Calculated properties

GGA-PBEsol gives Sc5SiSe3S (Cm) a longitudinal speed of sound in a polycrystal of 5.996 km/s, a transverse speed of sound in a polycrystal of 3.455 km/s and an elastic Debye temperature of 426.8 K. r²SCAN gives the trigonal Cd2 Hg1 Mg1 Te4 (11-20) surface (P3m1) (d_slab = 6.9 Å) a calculated smallest direct gap of 2.061 eV. r²SCAN gives orthorhombic Al1 Pd3 Zn2 Zr3 (Amm2) a density of states within about 0.4 eV of the Fermi level of 0.612 states/eV per atom. HSE gives the (100) surface of LaPtInGa2 (P4/nmm) (8.8 Å film) a density of states within about 0.2 eV of the Fermi level of 0.448 states/eV per atom. r²SCAN gives the (100) surface of BeZn2SSe2 (Imm2) (7.6 Å film) a calculated band gap of 2.93 eV. HSE12 predicts that a (100) film of CuBiO3 (about 10 Å thick (on the ordered crystal's own axes), with Sb for the outermost Bi) has a calculated band gap of 0.00 eV. HSE predicts that a Ru-for-Si substitution (RuSi) in hexagonal Bi2 O9 Si3 (P63/m) (1/6 substitution) has a calculated widest gap near the Fermi level of 2.972 eV and a calculated gap between filled and empty levels of 2.972 eV. B1WC gives orthorhombic Ag1 Bi1 F2 S1 (Cmcm) a calculated widest gap near the Fermi level of 3.209 eV and a calculated gap between filled and empty levels of 3.209 eV. r²SCAN-L gives tetragonal Al1 Fe6 Ga1 (P4/mmm) a formation energy of -0.18 eV per atom. GGA-PBEsol predicts that Ru substituting for Fe in HfZrFe4 (F-43m) (1 in 16) has a substitution energy of 0.01 eV. SevenNet-l3i5 (machine-learned potential) gives rhombohedral Al2 Co2 Cu3 (R3m) an elastic constant C44 of 53.54 GPa, a Poisson's ratio (Hill average) of 0.363, a longitudinal speed of sound in a polycrystal of 5.908 km/s, a transverse speed of sound in a polycrystal of 2.739 km/s and an elastic Debye temperature of 395.4 K. rev-vdW-DF2 predicts that the tetragonal Rh2 W1 (1 0 1) surface (I41/amd) (d_slab = 7.6 Å) has a work function of 4.73 eV. MS1 gives the tetragonal Mg2 O3 Zn1 (1 0 0) surface (P4/nmm) (d_slab = 9.0 Å) an electron affinity of 3.20 eV. r²SCAN predicts that the tetragonal Ag2 La3 Zn1 (1 1 0) surface (P4/mmm) (d_slab = 10.6 Å) has a density of states within about 0.2 eV of the Fermi level of 0.985 states/eV per atom. HISS gives the orthorhombic La1 Pd1 Sn2 (1 0 0) surface (Cmcm) (d_slab = 11.2 Å) (remark: doubtful: it includes the strain energy of another functional's geometry) a surface energy of 1.05 J/m². r²SCAN gives orthorhombic Co1 Ta1 V1 (Ima2) a mean distance from V to its 15 nearest neighbours of 2.874 Å. HSE predicts that the trigonal Cd2 Mg1 S1 Se2 (11-20) surface (P3m1) (d_slab = 9.7 Å) has a calculated band gap of 0.75 eV. PBEsol+D3 predicts that a Zn-for-As substitution (ZnAs) (site 3 of 4) in monoclinic As1 S2 (P21) (1/8 substitution) has a net spin moment of the cell of 0.989 μB and a largest spin moment on one atom of 0.180 μB. r²SCAN gives the rhombohedral In1 O1 Sc1 (11-20) surface (R-3m) (d_slab = 10.3 Å) a mean distance to the nearest neighbour of 2.357 Å, a distance between the film's outermost nuclei of 8.671 Å and a shortest distance between two atoms of 1.996 Å. LDA predicts that a neutral Ca vacancy (VCa) in monoclinic Ca2 Cd1 I6 (C2/m) (27-atom simulation cell) has a calculated widest gap near the Fermi level of 1.733 eV and a calculated gap between filled and empty levels of 0.230 eV. r²SCAN+D3(BJ) gives a neutral F interstitial (F_i) in trigonal In8 S1 Se7 (P3m1) (48-atom simulation cell) (remark: doubtful: the moment doesn't fit the electron count, so bands are partly filled on this k-mesh) a net spin moment of the cell of 0.556 μB and a largest spin moment on one atom of 0.046 μB. GGA-PBEsol gives a neutral Ba self-interstitial (Ba_i) in rhombohedral As1 Ba2 Ga1 Pt6 (R-3m) (30-atom simulation cell) a density of states within about 0.4 eV of the Fermi level of 0.349 states/eV per atom. r²SCAN+SOC gives Ta2NbWC3 (R3m) (remark: doubtful: it includes the strain energy of another functional's geometry) a formation energy of -0.50 eV per atom. HSE predicts that a neutral H interstitial (H_i) in orthorhombic Ge1 Pd3 Y4 (Pmm2) (32-atom supercell, referenced to the pure elements) (remark: doubtful: it includes the strain energy of another functional's geometry) has a formation energy of -0.56 eV.